Computed values

At the DFT (PBEsol) level, Au3Cu (space group Cmmm) shows an electron-phonon coupling strength λ of 0.199 and an electron mean free path at 300 K of 28.05 nm.